First-principles data

| Compound | Space group | System | Method | Remark | Magnetic moment per atom [μB/atom] |
|---|---|---|---|---|---|
| tetragonal neptunium tetrabromide (NpBr4) | I41/amd | +1.5% biaxial strain in the (100) plane | GGA-PBEsol | - | 0.60 |
| tetragonal Rh2AgCu3 | P4/mmm | - | AM05 | - | 0.16 |
| FeCoSe | P-3m1 | - | HSE06+D3(BJ) | - | 1.67 |
| monoclinic Fe2Co5Ni5 | C2/m | -0.5% biaxial strain in the (010) plane | r²SCAN | - | 1.52 |
| orthorhombic CsUAgS3 | Cmcm | - | r2SCAN+SOC | - | 0.32 |
| orthorhombic Mn4SSe3 | Amm2 | on the lattice of Zn4SSe3 | GGA-PBEsol | - | 2.24 |
| tetragonal CoZr4N5 | I4/m | spins ferromagnetic | HSE | - | 0.23 |
| hexagonal PuGe2 | P6/mmm | - | r²SCAN | not the ground state; doubtful: the cell isn't fully relaxed | 1.86 |
| cubic SmIr3B | Pm-3m | - | mBEEF | - | 1.05 |
| tetragonal Sr2CoO2ClI | I4mm | - | r²SCAN | - | 0.40 |
| cubic LaSm3N4 | Pm-3m | -2.4% uniaxial strain along [110] | GGA-PBEsol | - | 1.88 |
| tetragonal Mn3FePt4 | P4/mmm | on the lattice of Mn3FeCo4 | rVV10 | - | 1.45 |
| triclinic C14H8Fe2N6O4S4 | P-1 | - | r2SCAN+D3(BJ) | - | 0.05 |
| orthorhombic Ti2CrCoPt2Al2 | Pmmm | +1.5% uniaxial strain along [100], other dimensions held | GGA-PBEsol | - | 0.07 |
| tetragonal gadolinium vanadate (GdVO4) | I41/amd | -0.8% uniaxial strain along [001] | HSE | - | 1.17 |
| orthorhombic IrCo6Ni5 | Cmmm | +1.5% uniaxial strain along [001] | GGA-PBEsol | - | 1.15 |